[HSE06 on r2SCAN geometries] low-density a-InGaZnO4 (ρ = 5.24 g/cm³), O atom (bonded to 2 Ga and 1 Zn at 1.84 to 1.93 Å), defect-free, melt-quenched sample 1 (remark: such values missed their lab check; a learned potential made the glass): quadrupole coupling C_Q of ¹⁷O = 4.84 MHz